DFT results

FeCr₂O₁₀N in C2/m / r²SCAN+U+rVV10 / hole density-of-states effective mass: 4.3 mₑ / VB effective density of states at 300 K: 2.2e+20 cm⁻³ / E(VB) − E(VB−1) in the spin channel of the valence-band maximum: 0.08 eV
C₆H₅Ag₂ClO₅S in P2₁/c / r²SCAN+rVV10 / hole density-of-states effective mass: 4.1 mₑ / VB effective density of states at 300 K: 2.1e+20 cm⁻³ / energy separation between the two highest valence bands: 0.04 eV
C₉H₆N₃O₇Tb in P1̄ / r²SCAN+rVV10 / hole density-of-states effective mass: 11 mₑ / VB effective density of states at 300 K: 9e+20 cm⁻³ / energy separation between the two highest valence bands: 0.01 eV
GaSeCl in Pmn21 / r²SCAN+rVV10 / hole density-of-states effective mass: 5.0 mₑ / VB effective density of states at 300 K: 2.8e+20 cm⁻³ / energy separation between the two highest valence bands: 0.00 eV
CrCuP₂S₆ in P2₁/c / r²SCAN+rVV10 / hole density-of-states effective mass: 3.7 mₑ / VB effective density of states at 300 K: 1.8e+20 cm⁻³ / E(VB) − E(VB−1) in the spin channel of the valence-band maximum: 0.04 eV
FeSn₂B₂O₆ in C2/m / r²SCAN+U+rVV10 / hole density-of-states effective mass: 13 mₑ / VB effective density of states at 300 K: 1.2e+21 cm⁻³ / E(VB) − E(VB−1) in the spin channel of the valence-band maximum: 0.62 eV
Ga2S3 in C2/m / r²SCAN+rVV10 / hole density-of-states effective mass: 2.4 mₑ / VB effective density of states at 300 K: 9.3e+19 cm⁻³ / energy separation between the two highest valence bands: 0.16 eV
AcTeI in Pmmn / r²SCAN+rVV10 / hole density-of-states effective mass: 1.6 mₑ / VB effective density of states at 300 K: 5e+19 cm⁻³ / energy separation between the two highest valence bands: 0.17 eV
Al₂GaBiSe₆ in C2/c / r²SCAN+rVV10 / hole density-of-states effective mass: 2.9 mₑ / VB effective density of states at 300 K: 1.2e+20 cm⁻³ / energy separation between the two highest valence bands: 0.12 eV
IrGaCl₆ in C2 / r²SCAN+rVV10 / hole density-of-states effective mass: 3.4 mₑ / VB effective density of states at 300 K: 1.6e+20 cm⁻³ / energy separation between the two highest valence bands: 0.15 eV
Pb₃O₅S in Cmc2₁ / r²SCAN+rVV10 / hole density-of-states effective mass: 7.5 mₑ / VB effective density of states at 300 K: 5.1e+20 cm⁻³ / energy separation between the two highest valence bands: 0.09 eV
GaPoCl in Pnnm / r²SCAN+rVV10 / hole density-of-states effective mass: 0.58 mₑ / VB effective density of states at 300 K: 1.1e+19 cm⁻³ / energy separation between the two highest valence bands: 0.00 eV
TcCuO₄Br in P1̄ / r²SCAN / hole density-of-states effective mass: 8.7 mₑ / VB effective density of states at 300 K: 6.5e+20 cm⁻³ / E(VB) − E(VB−1) in the spin channel of the valence-band maximum: 0.00 eV
CdHg₂F₈ in P1̄ / r²SCAN+rVV10 / hole density-of-states effective mass: 9.8 mₑ / VB effective density of states at 300 K: 7.7e+20 cm⁻³ / E(VB) − E(VB−1) in the spin channel of the valence-band maximum: 0.08 eV
C₁₃H₉ClCu₂N₄ in P1̄ / r²SCAN+rVV10 / hole density-of-states effective mass: 13 mₑ / VB effective density of states at 300 K: 1.2e+21 cm⁻³ / energy separation between the two highest valence bands: 0.00 eV
YLaNBr₃ in C2/m / r²SCAN+rVV10 / hole density-of-states effective mass: 6.3 mₑ / VB effective density of states at 300 K: 4e+20 cm⁻³ / energy separation between the two highest valence bands: 0.31 eV
Ni(IO₃)₂·2H₂O in Pbca / r²SCAN+rVV10 / hole density-of-states effective mass: 9.1 mₑ / VB effective density of states at 300 K: 6.8e+20 cm⁻³ / E(VB) − E(VB−1) in the spin channel of the valence-band maximum: 0.00 eV
Sb₃O₆TeCl in Cm / r²SCAN+rVV10 / hole density-of-states effective mass: 1.5 mₑ / VB effective density of states at 300 K: 4.7e+19 cm⁻³ / energy separation between the two highest valence bands: 0.44 eV
C12H14CaN8 in P21/c / r²SCAN+rVV10 / hole density-of-states effective mass: 5.7 mₑ / VB effective density of states at 300 K: 3.4e+20 cm⁻³ / energy separation between the two highest valence bands: 0.00 eV
CdHgAsBr in Pmma / r²SCAN+rVV10 / hole density-of-states effective mass: 2.3 mₑ / VB effective density of states at 300 K: 8.7e+19 cm⁻³ / energy separation between the two highest valence bands: 0.00 eV
PuTeBr in Cmcm / r²SCAN+rVV10 / hole density-of-states effective mass: 1.9 mₑ / VB effective density of states at 300 K: 6.4e+19 cm⁻³ / E(VB) − E(VB−1) in the spin channel of the valence-band maximum: 0.01 eV
InBr₂F in C2/m / r²SCAN+rVV10 / hole density-of-states effective mass: 3.7 mₑ / VB effective density of states at 300 K: 1.8e+20 cm⁻³ / energy separation between the two highest valence bands: 0.06 eV
BaInBF₆ in P1 / r²SCAN / hole density-of-states effective mass: 6.9 mₑ / VB effective density of states at 300 K: 4.5e+20 cm⁻³ / energy separation between the two highest valence bands: 2.99 eV
ZrIn₂F₆ in C2/m / r²SCAN+rVV10 / hole density-of-states effective mass: 1.1 mₑ / VB effective density of states at 300 K: 2.8e+19 cm⁻³ / energy separation between the two highest valence bands: 2.40 eV
Pd(SO₄)₂·2H₂O in P2₁/c / r²SCAN+rVV10 / hole density-of-states effective mass: 17 mₑ / VB effective density of states at 300 K: 1.8e+21 cm⁻³ / energy separation between the two highest valence bands: 0.00 eV
AlAuTe₂ in Cc / r²SCAN+rVV10 / hole density-of-states effective mass: 0.48 mₑ / VB effective density of states at 300 K: 8.4e+18 cm⁻³ / energy separation between the two highest valence bands: 0.80 eV
Mn₅NaBr₁₂ in C2/m / r²SCAN+U+rVV10 / hole density-of-states effective mass: 11 mₑ / VB effective density of states at 300 K: 9.2e+20 cm⁻³ / E(VB) − E(VB−1) in the spin channel of the valence-band maximum: 0.08 eV
In₂Te₃ in Cm / r²SCAN+rVV10 / hole density-of-states effective mass: 1.9 mₑ / VB effective density of states at 300 K: 6.7e+19 cm⁻³ / energy separation between the two highest valence bands: 0.13 eV
Tl₂H₂Se in C2/m / r²SCAN+rVV10 / hole density-of-states effective mass: 1.6 mₑ / VB effective density of states at 300 K: 5.2e+19 cm⁻³ / energy separation between the two highest valence bands: 0.66 eV
C₆H₆KLiO₇ in P1̄ / r²SCAN+rVV10 / hole density-of-states effective mass: 17 mₑ / VB effective density of states at 300 K: 1.8e+21 cm⁻³ / energy separation between the two highest valence bands: 0.00 eV
Mn(CO3)(SO4) in P21/m / r²SCAN+U+rVV10 / hole density-of-states effective mass: 13 mₑ / VB effective density of states at 300 K: 1.2e+21 cm⁻³ / E(VB) − E(VB−1) in the spin channel of the valence-band maximum: 0.11 eV
SnSr₂I₆ in C2/m / r²SCAN+rVV10 / hole density-of-states effective mass: 1.9 mₑ / VB effective density of states at 300 K: 6.4e+19 cm⁻³ / energy separation between the two highest valence bands: 0.89 eV